Relaxed structures from a DFT study of the gas-phase protolysis Rh(EtCp)(chd) + N2H4 → Rh(NH2NH)(chd) + EtCpH; EtCpH: 1-ethylcyclopentadiene, chd: 1,3-cyclohexadiene

They can include metastable forms and fragments. Learned potentials proposed many of the starting structures.

A free molecule (6 C, 11 H, 2 N and 1 Rh atoms, singlet), relaxed in ωB97X-D3(BJ):
20
pbc="F F F"
Rh -0.463 0.228 0.922
C 0.818 1.648 0.026
H 1.187 2.484 0.625
C -0.5 1.687 -0.564
H -1.149 2.553 -0.409
C -0.965 0.487 -1.142
H -2.016 0.455 -1.447
C -0.018 -0.426 -1.904
H -0.478 -1.422 -2
H 0.097 -0.041 -2.933
C 1.357 -0.532 -1.208
H 1.536 -1.565 -0.869
H 2.173 -0.297 -1.915
C 1.455 0.391 -0.005
H 2.361 0.28 0.602
N -1.846 -0.785 1.935
H -2.123 -1.675 1.526
N -0.601 -0.969 2.611
H -0.198 -1.899 2.594
H -0.626 -0.603 3.555

The products' complex (13 C, 21 H, 2 N and 1 Rh atoms, singlet), relaxed in ωB97X-D3(BJ):
37
pbc="F F F"
Rh 1.027 0.043 -0.309
C -4.565 0.072 1.977
H -4.686 1.159 2.115
H -4.881 -0.174 0.951
H -5.252 -0.44 2.669
C -3.113 -0.35 2.228
H -3.03 -1.443 2.085
H -2.842 -0.148 3.278
C -2.131 0.345 1.325
C -1.119 1.166 1.68
H -0.863 1.45 2.705
C -0.374 1.615 0.484
H 0.218 2.531 0.481
C -0.959 1.011 -0.637
H -0.909 1.415 -1.649
C -2.155 0.202 -0.183
H -3.084 0.631 -0.603
C 2.983 0.825 -0.104
H 3.335 1.317 0.806
C 2.272 1.527 -1.122
H 2.025 2.587 -1.01
C 1.76 0.72 -2.191
H 1.076 1.221 -2.885
C 2.632 -0.361 -2.81
H 1.995 -1.04 -3.397
H 3.341 0.095 -3.525
C 3.384 -1.14 -1.716
H 3.115 -2.209 -1.752
H 4.477 -1.096 -1.872
C 3.033 -0.596 -0.339
H 3.393 -1.206 0.501
N 0.436 -1.383 1.023
H 1.121 -1.946 1.514
H -0.38 -1.182 1.595
N 0.067 -1.827 -0.281
H -2.101 -0.854 -0.496
H 0.754 -2.534 -0.535
